Calculated properties

formula, system, method, remark, log10 of the uptake rate on oxidised Cu over that on HfO2 (150 °C), log10 of the uptake rate on oxidised Cu over that on HfO2 (250 °C), log10 of the uptake rate on oxidised Cu over that on HfO2 (350 °C)
Cu2O(100) with 5.6 bridging OH per nm² (a model of copper's native oxide) versus amorphous HfO2 with 6.7 OH per nm², "initial uptake of tetrakis(dimethylamido)hafnium after the inhibitor bis(dimethylamino)dimethylsilane (100 Pa; a layer with a one-molecule gap in each cell wherever it stays), precursor at 10 Pa", transition-state theory on optB88-vdW//r2SCAN+rVV10 (no better than guessing on published processes), "r2SCAN+rVV10 missed its lab check on sticking probabilities; first steps on ideal surfaces, not a film's selectivity; one patch of a glass that a learned potential made; this approach missed its lab check on selectivity; uptake on HfO2 may be too high; uptake on oxidised Cu may be too high", 0.0, 0.0, 0.0